Computed values

Crystal  Case  Method  Remark  Result
H* on clean TiC(100)  adsorbate loading of 0.82 per nm²  rev-vdW-DF2  the same calculation in r2SCAN+rVV10 missed its lab check  adsorption energy (negative if bound) -2.83 eV; adsorption energy (against half a free H2 molecule) -0.40 eV
HN(CH3)2/NiAl(110) with mixed Al/Ni termination  -  r2SCAN+rVV10//rev-vdW-DF2  the same calculation in rev-vdW-DF2 missed its lab check  adsorption energy (negative if bound) -1.22 eV; formation energy (against CH4(g), NH3(g) and H2(g)) 0.90 eV